Computed values

Calculations on Ge3AsP2 (C2/m) with r²SCAN+rVV10 yield a shear modulus of 26 GPa and an E of 62 GPa.
With r²SCAN, we obtain for ScHf5N5 (R3m) a phonon-limited resistivity at 300 K along the most conductive direction (r2SCAN) of 32.89 μΩ cm, a resistivity anisotropy ρ_max/ρ_min (r2SCAN) of 1.05, a ρph(77 K) from Ziman's formula with r2SCAN of 3.86 μΩ cm, a temperature coefficient of the phonon-limited resistivity at 300 K of 0.424 % per K, a τ_Drude (300 K, r2SCAN) of 8.3 fs and a r2SCAN plasma frequency of 4.20 eV.
With anisotropic Eliashberg theory in r²SCAN, we obtain for the Cu-In compound Cu5In (P-62m, hexagonal) an anisotropic Eliashberg Tc (r2SCAN, with any spin-orbit correction) of 0.0 K.
Calculations on NbTeSe (P6_3mc, hexagonal) with r²SCAN, from the optical spectrum yield a conduction-electron plasma energy of 2.70 eV.
With r²SCANh, we obtain for zircon-type DyAsO4 a ρ of 6.44 g/cm3 and a formation energy ΔEcp relative to the most competing phases of -248 meV atom⁻¹.
Calculations on CuIn2AsTe2 (I-4m2, tetragonal) with r²SCAN+rVV10 yield a ρ of 5.90 g/cm3, a formation energy ΔEcp relative to the most competing phases of 2 meV atom⁻¹ and an E_coh per atom of 3.25 eV atom⁻¹.
Calculations on the erbium platinum silicide Er3Pt2Si3 (Cmcm, orthorhombic) with r²SCAN (remark: 4f moments left out) yield a net spin moment of 0.00 Bohr magnetons per atom.
With strained cells' stresses (r²SCAN+rVV10), we obtain for ZnIn3AsSe4 (P1, triclinic) a longitudinal modulus used as AMSET input of 64 GPa.